Simulation summary

Formula & Symmetry & System & Functional & Remark & Result & expt. \\
\hline
SnSiO$_4$ & P2$_1$ & - & PBE & - & calculated lowest direct bandgap 3.016 eV & - \\
Zn$_2$SnSiN$_4$ & Pc & - & PBEsol & - & mass density 5.889 g cm⁻³; mean NN distance 1.885 Å; unit-cell parameter a 5.254 Å; unit-cell parameter b 6.512 Å; lattice constant c 5.498 Å; ∠(a, c) of the conventional cell 90.15 deg & - \\
Zn2SeTe & P2 & Br substituting for Se (site 1 of 2), 1 in 6 & r²SCAN+D3(BJ) & - & calculated maximum gap around the Fermi energy 1.240 eV; calculated electronic gap between occupied and empty levels 0.000 eV & undoped ZnSe0.5Te0.5 (alloy, F-43m): band gap 2.12 eV \\
awaruite (FeNi$_3$) & - & - & rSCAN & - & magnetization M 1.30 Bohr magnetons per atom & saturation moment per atom 1.22 μB (single crystal, 300 K, atomically ordered, volume magnetization) \\
In2GaAs2Sb & Imm2 & (010) surface, 6.5 Å film & SCAN & - & IP 4.68 eV & - \\
BaPbTi$_2$O$_6$ & Imm2 & neutral Ti vacancy (V$_\text{Ti}$), 30-atom supercell & r²SCAN+rVV10 & - & calculated maximum gap around the Fermi energy 1.184 eV; calculated electronic gap between occupied and empty levels 0.920 eV & - \\
Ti$_2$HfCN$_2$ & Imm2 & - & PET-OMAD-S (machine-learned potential) & - & volume per atom 10.3 Å³/atom & - \\
NbMoS$_4$ & P-6m2 & Bi on the S site (Bi$_\text{S}$) (next to 3 Mo), dopant: Bi, 25% & PBE+D3(BJ) & - & unit-cell parameter a 3.263 Å; lattice constant c 12.58 Å; average nearest-neighbor distance at the 3-coordinate dopant site 2.996 Å; relative change in mean atomic volume 7.946 % & - \\
Bi₂SSeTe & R3m & sheet, 1 monolayer & PBEsol+D3(BJ) & - & calculated lowest direct bandgap 1.312 eV & - \\
Ti$_2$SO$_3$ & Amm2 & - & SevenNet-l3i5 (machine-learned potential) & - & volume per atom 12.5 Å³/atom & - \\
rutile-type vanadium(II) fluoride & - & (001) surface, 8.1 Å thin film & PW91 & - & largest on-site spin moment 2.653 Bohr magnetons & - \\
BaSrO$_2$ & R-3m & (11-20) surface, 7.6 Å thin film & PBE & - & EA 1.22 eV & - \\
WCrSi4 & C2/m & (100) surface, 15.3 Å film & r²SCAN & doubtful & calculated E$_g$ 0.00 eV & - \\
CdMgTe$_2$ & P3m1 & (11-20) surface, 11.4 Å thin film & r²SCAN & - & EA 3.45 eV & - \\
In$_2$AlP$_3$ & I-4m2 & (100) surface, 6.1 Å thin film & HSE06@PBE & - & calculated E$_g$ 1.10 eV & - \\
TiNb2CN2 & Imm2 & - & PBEsol & - & unit-cell parameter a 3.066 Å; unit-cell parameter b 4.338 Å; lattice constant c 9.299 Å & - \\